DD-PBE0 predicts that one F atom replacing one O atom in a-InGaZnO4 cooled at a rate of 270 K ps⁻¹ (where the host O had bonds of 1.88, 2.08, 2.28 and 2.36 Å to Ga, In, Zn and In, respectively) (remark: a learned potential made the glass; not checked against measurements; one site in one model; includes a lasting rearrangement of the glass) has a (+/-) level's depth below the conduction band minimum of -0.09 eV.